{"formula": "InGaS2", "sg": "P-6m2", "case": "Cd_In defect, with 25% cadmium", "xc": "PBE+D3(BJ)", "remark": "doubtful", "total spin moment per cell [μ_B]": 0.158, "maximum atom-resolved spin moment [μ_B]": 0.031}
{"formula": "InGaZnO4", "sg": "R3m", "case": "neutral V_Zn defect, supercell of 28 atoms", "xc": "DFT-PBEsol", "total spin moment per cell [μ_B]": 2, "maximum atom-resolved spin moment [μ_B]": 0.385}
{"formula": "Si2GeSn", "sg": "Pmm2", "case": "vanadium at the Si position (next to 2 Si and 2 Sn), -2.4% (001) epitaxial strain ({001} in tetragonal indexing), dopant fraction 1/16", "xc": "DFT (LDA)", "remark": "doubtful: the moment doesn't fit the electron count, so bands are partly filled on this k-mesh", "total spin moment per cell [μ_B]": 1.747, "maximum atom-resolved spin moment [μ_B]": 1.775}
{"formula": "SnGe2O6", "sg": "C2/c", "case": "Ga substituting for Sn, 1 in 4", "xc": "DFT-r2SCAN", "total spin moment per cell [μ_B]": 1, "maximum atom-resolved spin moment [μ_B]": 0.245}